Calculated properties

## Co(CO)(NO) adsorbed on the Co/Si-terminated CoSi(100) surface
r2SCAN+rVV10//rev-vdW-DF2 results
remark: the same calculation in rev-vdW-DF2 missed its lab check; the slab's lower magnetic state isn't used
formation energy w.r.t. Co(s) + CH$_{4}$(g) + H$_{2}$O(g) + NH$_{3}$(g) + H$_{2}$(g): 3.48 eV

## adsorbed SiCl$_{2}$I on the Ni-terminated (100) surface of δ-Ni$_{2}$Si (axis convention b < a < c)
optB88-vdW//rev-vdW-DF2 results
remark: the same calculation in rev-vdW-DF2 missed its lab check; a bond is so stretched that an adsorbate may be little more than its pieces; some starts fell apart, so it may be short-lived
ΔE$_{form}$ (ref. HCl(g), SiH$_{4}$(g), HI(g), H$_{2}$(g)): -4.53 eV

## melt-quenched amorphous InGaZnO$_{4}$ (quench rate 3 K/ps), Ga atom (bonded to 4 O; 3.08 Å from the defect) at interstitial H (charge -1; as a hydroxyl; nearest metals Ga at 2.4 Å, In at 2.6 Å, Ga at 2.7 Å, Ga at 2.9 Å and Zn at 3.1 Å)
r2SCAN results
remark: not checked against measurements; a learned potential made the glass; metals trap two of the electrons, and in HSE06 such forms are almost never as stable as charge +1; without the cell's charged background, about 0.2 eV higher per unit of positive charge; with the core hole its sign may differ
initial-state chemical shift of the Ga 1s binding energy from its mean in the defect-free film: 0.53 eV
initial-state ΔBE(Ga 1s) vs. the same atom without the defect: 0.01 eV

## Si (silicon), gallium–gallium defect pair (Ga$_{Si}$–Ga$_{Si}$), charge -1, spin 1/2, about D3d symmetry, nucleus: Ga with 3 Si at 2.38 Å and 1 Ga at 2.59 Å, part of the defect and with the most spin, mean of 2 alike
HSE06 results
remark: the isotropic part lacks core polarization
A$_{iso}$(⁶⁹Ga): 46.4 MHz
Ga-69 dipolar hyperfine constant A$_{dip}$ (A∥ = A$_{iso}$ + 2A_dip): 80.4 MHz

## α-quartz silica in P3$_{2}$21, copper dopant on a silicon site (Cu$_{Si}$), charge 0, spin 3/2, about C2 symmetry, nucleus: O with 2 Si at 1.61 to 1.62 Å, 4.23 Å from the atom with the most spin, mean of 2 alike
r2SCAN on HSE06 geometries results
oxygen-17 quadrupole coupling constant (QCC): -4.89 MHz
∫(ρ↑ − ρ↓) dV over the atom's Voronoi cell: 0.041 electrons

## gas-phase reaction RuCpEt(CO)2 + HF → RuEtF(CO)2 + CpH
ωB97M-V//PBE0-D3(BJ) results
remark: not checked against measurements; the saddle lies below the separated products; the barrier from the reactants' complex may be much higher
enthalpy of activation at 298 K (one step, relative to separated reactants): 109.1 kJ/mol
apparent Gibbs free energy barrier of the single step at 298 K and 1 bar, relative to infinitely separated reactants: 152 kJ/mol
apparent Gibbs free energy barrier of the single step at 500 K and 1 bar, relative to infinitely separated reactants: 182 kJ/mol
apparent Gibbs free energy barrier of the single step at 700 K and 1 bar, relative to infinitely separated reactants: 213 kJ/mol

## ionizing collision of an electron with a free GaI$_{3}$ molecule producing GaI$_{2}$ + I⁺ + 2e
r2SCAN-D4//ωB97X-D3(BJ) results
remark: not checked against measurements
thermodynamic threshold (T = 0 K): 13.11 eV

## amorphous InGaZnO_x (In/Ga/Zn molar ratio 1/3/2), O vacancy (charge +1; the missing O was bonded to 1 In and 2 Ga; nearest metals In at 2.1 Å, Ga at 2.1 Å, Ga at 2.8 Å, Ga at 3.2 Å and Ga at 3.3 Å)
LAK on r2SCAN geometries results
remark: not checked against measurements; a learned potential made the glass; it may ionize in a larger cell; this form is never the stable one in HSE06
second-moment width √M$_{2}$ of the full In, Ga and H ESR hyperfine envelope: 486.4 mT
rms width of the whole ESR spectrum from In, Ga and H hyperfine coupling with the dominant nucleus omitted: 28.8 mT
participation ratio (PR) of the spin density as a fraction of a roughly 170-atom cell: 0.044

## Ga$_{2}$O$_{3}$ (gallium oxide) in C2/m, β-gallia structure, lattice parameters b < c < a, monoclinic angle 104°, uniaxially strained normal to the (100) plane, laterally clamped
r2SCAN results
remark: past the first instability in r2SCAN
interatomic distance of the most elongated Ga-O neighbor pair at 9% strain in tension: 2.278 Å
interatomic distance of the most elongated Ga-O neighbor pair at 9.8% strain in tension: 2.337 Å
interatomic distance of the most elongated Ga-O neighbor pair at 10.5% strain in tension: 2.422 Å
interatomic distance of the most elongated Ga-O neighbor pair at 12% strain in tension: 2.611 Å

## monoclinic hafnium oxide in P2$_{1}$/c, titanium–nitrogen defect pair (Ti$_{Hf}$–N$_{O}$), lowest-energy structure taken separately for each charge
r2SCAN results
remark: not checked against measurements
Ω$_{rel}$ for q = +2 with E$_{F}$ at the valence-band maximum: -2.5 Å³
V$_{rel}$ (q = +2, E$_{F}$ = CBM): -0.8 Å³

## SO$_{4}$²⁻ binding to [Al(H$_{2}$O)$_{6}$]³⁺ in water to give [Al(SO$_{4}$)(H$_{2}$O)$_{5}$]⁺ with release of H$_{2}$O, ligand, in any protonation state: sulfate
PBE0-D3(BJ)/SMD//B3LYP-D4 with 12 explicit outer waters results
remark: the same calculation in ωB97M-V/SMD missed its lab check; the method's mean absolute error on like measurements is 2.2 log units
common logarithm of the equilibrium binding constant at 25 °C: 6.5

## CHCHCHCCHO on the (111) surface of copper
optB88-vdW//rev-vdW-DF2 results
remark: the same calculation in rev-vdW-DF2 missed its lab check
formation energy referenced to gas-phase CH$_{4}$, H$_{2}$O and H$_{2}$: 7.25 eV

## a free-standing (001) film of 6 cation layers cut from polar orthorhombic (Pca21) HfO2, polar axis c, 1×2 cell, with 2 × (OH⁻ added on the positive face and H⁺ added on the negative face), doped with 2 Sm for Hf and 1 O vacancy per 52 Å² cell, dopants in the outermost cation layer at the polarization's positive face
r2SCAN on r2SCAN+rVV10 geometries results
remark: the same calculation in r2SCAN+rVV10 missed its lab check; includes a lasting rearrangement of the host; the doped film is only metastable with the dopants in the middle
segregation energy from the film's middle (negative if favorable): -0.465 eV per Sm

## fluorosilicate glass (SiOF) with 7% F (modelled as Si36F8O68), one triplet O2 molecule, at one cell's bottleneck, in a ring of 8 Si and 8 O atoms, centred 2.46 Å from the nearest atom of the undisturbed glass, closest contact O to O 2.63 Å
r2SCAN+rVV10 results
remark: not checked against measurements; the glass is a bond-switching model; the search can miss sites where the gas takes an electron or reacts; the top is approximate, as no saddle converged
gas permeation barrier, taken as the maximum insertion energy along the easiest path through the glass with respect to the free gas: 0.09 eV
overall diffusion barrier along the optimal minimum-energy path (MEP) through the glass, referenced to the lowest-energy site: 0.36 eV
ZPE-corrected minus uncorrected permeation barrier: 0.03 eV

## V_O defect in amorphous In-Ga-Zn oxide, In/Ga/Zn = 3/1/2, simulation cell of 168 atoms, sample ID 3
DD-PBE0 + transition-state theory with r2SCAN prefactors results
remark: a learned potential made the glass; not checked against measurements; corrected for the glass's own relaxation
log10 of the defect diffusion coefficient in cm²/s for charge state +2 at 100 °C: -20.5
log10 of the defect diffusion coefficient in cm²/s for charge state +2 at 200 °C: -16.4
log10 of the defect diffusion coefficient in cm²/s for charge state +2 at 300 °C: -13.8
log10 of the defect diffusion coefficient in cm²/s for charge state +2 at 400 °C: -11.9

## amorphous indium gallium oxide with an atomic In:Ga ratio of 1:2, O atom (bonded to 3 Ga; 2.65 Å from the defect) at interstitial H (charge -1; as H on metal; nearest metals Ga at 1.5 Å, Ga at 2.2 Å, Ga at 2.8 Å, Ga at 3.1 Å and Ga at 3.7 Å)
r2SCAN results
remark: such values missed their lab check; a learned potential made the glass; usually not the lowest form at this charge; includes a lasting rearrangement of the glass
¹⁷O NMR quadrupolar coupling parameter C_Q: 5.11 MHz
η (EFG): 0.14

## polar orthorhombic (Pca21) Hf0.5Zr0.5O2 with La on 6.25% of the cation sites and compensating vacancies on 1.56% of the O sites, (001) film at +2% biaxial strain, one quasi-random Hf15Zr15La2O63 cell, uniform polarization reversal with oxygen crossing the cation planes, through Pbcm
LDA results
remark: the same calculation in r2SCAN+rVV10 missed its lab check; real films switch at far lower fields
intrinsic coercive field from the maximum slope of the switching path, forward: 15.8 MV/cm
intrinsic E$_{c}$ from the steepest slope of the path (backward): 15.3 MV/cm

## the aqueous cleavage of the B-O bond of B(OH)2-OB(OH)2 (a cluster model of B2O3) by HF, 3 further explicit waters, etchant at 1 mol/L, associative path
ωB97M-V/SMD//B3LYP-D4 results
remark: this method missed its lab check
gas-phase electronic contribution to the activation free energy at 25 °C: -8.8 kJ/mol
solvation contribution to the Gibbs free energy of activation (implicit solvent, 25 °C): 1.7 kJ/mol
zero-point correction to the Gibbs free energy barrier at 25 °C: 4.3 kJ/mol
thermal enthalpy part of the Gibbs energy barrier at 25 °C: -1.3 kJ/mol
activation entropy term −TΔS‡ at 25 °C: 53.1 kJ/mol

## HF attack on a Si(OSiH$_{3}$)F$_{2}$-OSiH$_{3}$ cluster representing SiO$_{2}$ with Si–O bond rupture in aqueous medium, associative pathway, 4 additional explicit waters, etchant concentration 1 mol/L
LC-ωPBE-D3(BJ)/SMD//B3LYP-D4 results
remark: this method missed its lab check; in ωB97M-V/SMD it lies below a neighboring minimum, so is no barrier from that side
ΔG‡ for H transfer via TS3 measured from the separated reactants at 25 °C: 39.5 kJ/mol

## clean (100)-oriented TiN surface, surface Ti atom (bonded to 5 N, and to O of the adsorbate; 0.1 Å above the adsorbate-free surface's top heavy atom; one of 2 alike) beside intact adsorbed MoO2Cl2, adsorbed at an areal density of 0.86/nm²
r2SCAN ΔSCF on r2SCAN+rVV10 geometries results
remark: its lab check passed, but had no case like this
Ti 2p3/2 BE shift from the substrate signal: 0.44 eV
initial-state component of the Ti 2p3/2 binding energy shift with respect to the substrate line: 0.28 eV
relaxation contribution to the Ti 2p3/2 chemical shift with respect to the substrate peak: 0.16 eV

## the reaction Co(CO)3* → Co(CO)2* + CO* on Co/Si-terminated CoSi2(110)
optB88-vdW//rev-vdW-DF2 results
remark: the same calculation in rev-vdW-DF2 missed its lab check
activation energy from the adsorbed reactant: 0.28 eV

## amorphous In-Ga-Zn oxide (In:Ga:Zn = 5:1:6), O atom (bonded to 3 In and 1 Zn; 2.95 Å from the defect) at an O vacancy (charge 0; the missing O was bonded to 1 In and 3 Zn; nearest metals In at 1.5 Å, Zn at 1.8 Å, Zn at 1.9 Å, Zn at 2.6 Å and Zn at 3.0 Å)
LAK on r2SCAN geometries results
remark: such values missed their lab check; a learned potential made the glass
¹⁷O NMR quadrupolar coupling parameter C_Q: 2.77 MHz

## the Σ13 (431)[-111] symmetric tilt grain boundary in CsCl-type NiAl
r2SCAN + Landauer transport results
remark: this method missed its lab check on pure metals' clean boundaries
specific resistance: 0.856 fΩ m²
mean electron reflection probability: 47.2 %
specific Landauer conductance (per unit area): 0.5508 ×10¹⁵ S/m²

## the gas-phase ion-pair formation e⁻ + SbOBr → SbBr⁺ + O⁻ + e⁻
ωB97M-V//ωB97X-D3(BJ) results
remark: not checked against measurements
thermodynamic threshold (T = 0 K): 11.03 eV